formula	symmetry	functional	adsorption energy of whole H2O in the try's functional [eV]
Cl6 Sc1 Tb1(011̄2)	R3̄	r²SCAN+rVV10	-1.42